Computed values

Formula	Symmetry	System	Theory	Remark	Result
Ba₂CaS₄Sn	P2/m	holes	r²SCAN+SOC	-	Seebeck coefficient at 600 K (doping 1e+18 per cm³) 665 μV/K; Seebeck coefficient at 600 K (doping 1e+19 per cm³) 469 μV/K; Seebeck coefficient at 600 K (doping 1e+20 per cm³) 284 μV/K; Seebeck coefficient at 600 K (doping 1e+21 per cm³) 130 μV/K
CaIn₂P₂	P6₃/mmc	holes	r²SCAN+SOC	The undoped crystal's own electrons and holes change the coefficient by 10 μV/K or more up to 10¹⁸ per cm³ at 900 K, and the second set's often at heavier doping and lower temperature too. Those values hang on the gap, and on giving electrons and holes the same relaxation time. r2SCAN usually makes a gap too narrow. HSE06 gives these bands a gap of 1.12 eV	Seebeck coefficient at 600 K (doping 1e+18 per cm³) 447 μV/K; Seebeck coefficient at 600 K (doping 1e+19 per cm³) 254 μV/K; Seebeck coefficient at 600 K (doping 1e+20 per cm³) 93 μV/K
cobalt diarsenide	Pnnm	mobile electrons	HSE06+SOC	-	Seebeck coefficient at 600 K (doping 1e+18 per cm³) -3 μV/K; Seebeck coefficient at 600 K (doping 1e+19 per cm³) -3 μV/K; Seebeck coefficient at 600 K (doping 1e+20 per cm³) -3 μV/K; Seebeck coefficient at 600 K (doping 1e+21 per cm³) -5 μV/K
GeO₄Ti	Cmmm	holes	HSE06+SOC	-	Seebeck coefficient at 600 K (doping 1e+18 per cm³) 651 μV/K; Seebeck coefficient at 600 K (doping 1e+19 per cm³) 454 μV/K; Seebeck coefficient at 600 K (doping 1e+20 per cm³) 260 μV/K; Seebeck coefficient at 600 K (doping 1e+21 per cm³) 98 μV/K
Ca₃O₄Zn	Pmn2₁	holes	HSE06+SOC	-	Seebeck coefficient at 600 K (doping 1e+18 per cm³) 786 μV/K; Seebeck coefficient at 600 K (doping 1e+19 per cm³) 588 μV/K; Seebeck coefficient at 600 K (doping 1e+20 per cm³) 389 μV/K; Seebeck coefficient at 600 K (doping 1e+21 per cm³) 185 μV/K
MgTiIrGa	F-43m	holes	HSE06+SOC	-	Seebeck coefficient at 600 K (doping 1e+18 per cm³) 706 μV/K; Seebeck coefficient at 600 K (doping 1e+19 per cm³) 508 μV/K; Seebeck coefficient at 600 K (doping 1e+20 per cm³) 316 μV/K; Seebeck coefficient at 600 K (doping 1e+21 per cm³) 161 μV/K
Ag₂CaS₂	P-3m1	mobile electrons	r²SCAN+SOC	-	Seebeck coefficient at 600 K (doping 1e+18 per cm³) -388 μV/K; Seebeck coefficient at 600 K (doping 1e+19 per cm³) -201 μV/K; Seebeck coefficient at 600 K (doping 1e+20 per cm³) -68 μV/K
orthorhombic magnesium metasilicate perovskite	-	holes	r²SCAN+SOC	-	Seebeck coefficient at 600 K (doping 1e+18 per cm³) 817 μV/K; Seebeck coefficient at 600 K (doping 1e+19 per cm³) 619 μV/K; Seebeck coefficient at 600 K (doping 1e+20 per cm³) 422 μV/K; Seebeck coefficient at 600 K (doping 1e+21 per cm³) 234 μV/K
La2Bi4O9	C2	electrons	r²SCAN+SOC	-	Seebeck coefficient at 600 K (doping 1e+18 per cm³) -694 μV/K; Seebeck coefficient at 600 K (doping 1e+19 per cm³) -495 μV/K; Seebeck coefficient at 600 K (doping 1e+20 per cm³) -297 μV/K; Seebeck coefficient at 600 K (doping 1e+21 per cm³) -109 μV/K
Cr₂MoSi₆	C222	mobile electrons	r²SCAN+SOC	The undoped crystal's own electrons and holes change the coefficient by 10 μV/K or more up to 10¹⁹ per cm³ at 600 K and up to 10²⁰ at 900 K, and the second set's often at heavier doping and lower temperature too. Those values, of which some even have their sign reversed, hang on the gap, and on giving electrons and holes the same relaxation time. HSE06 gives these bands a gap of 1.10 eV	Seebeck coefficient at 600 K (doping 1e+18 per cm³) -56 μV/K; Seebeck coefficient at 600 K (doping 1e+19 per cm³) -389 μV/K; Seebeck coefficient at 600 K (doping 1e+20 per cm³) -279 μV/K; Seebeck coefficient at 600 K (doping 1e+21 per cm³) -128 μV/K
Mg₄SSe₃	Pmn2₁	holes	HSE06+SOC	-	Seebeck coefficient at 600 K (doping 1e+18 per cm³) 677 μV/K; Seebeck coefficient at 600 K (doping 1e+19 per cm³) 479 μV/K; Seebeck coefficient at 600 K (doping 1e+20 per cm³) 286 μV/K; Seebeck coefficient at 600 K (doping 1e+21 per cm³) 118 μV/K
F₆Ge₂Zn	C2/c	holes	HSE06+SOC	-	Seebeck coefficient at 600 K (doping 1e+18 per cm³) 667 μV/K; Seebeck coefficient at 600 K (doping 1e+19 per cm³) 469 μV/K; Seebeck coefficient at 600 K (doping 1e+20 per cm³) 274 μV/K; Seebeck coefficient at 600 K (doping 1e+21 per cm³) 98 μV/K
Be₂SSe	I-42d	holes	HSE06+SOC	-	Seebeck coefficient at 600 K (doping 1e+18 per cm³) 625 μV/K; Seebeck coefficient at 600 K (doping 1e+19 per cm³) 428 μV/K; Seebeck coefficient at 600 K (doping 1e+20 per cm³) 241 μV/K; Seebeck coefficient at 600 K (doping 1e+21 per cm³) 102 μV/K
chalcopyrite lithium indium telluride	-	holes	r²SCAN+SOC	-	Seebeck coefficient at 600 K (doping 1e+18 per cm³) 594 μV/K; Seebeck coefficient at 600 K (doping 1e+19 per cm³) 397 μV/K; Seebeck coefficient at 600 K (doping 1e+20 per cm³) 213 μV/K; Seebeck coefficient at 600 K (doping 1e+21 per cm³) 78 μV/K
hafnium disulfide	R-3m	holes	HSE06+SOC	-	Seebeck coefficient at 600 K (doping 1e+18 per cm³) 678 μV/K; Seebeck coefficient at 600 K (doping 1e+19 per cm³) 480 μV/K; Seebeck coefficient at 600 K (doping 1e+20 per cm³) 282 μV/K; Seebeck coefficient at 600 K (doping 1e+21 per cm³) 102 μV/K
vanadium pentoxide	C2/m	mobile electrons	HSE06+SOC	-	Seebeck coefficient at 600 K (doping 1e+18 per cm³) -731 μV/K; Seebeck coefficient at 600 K (doping 1e+19 per cm³) -532 μV/K; Seebeck coefficient at 600 K (doping 1e+20 per cm³) -336 μV/K; Seebeck coefficient at 600 K (doping 1e+21 per cm³) -151 μV/K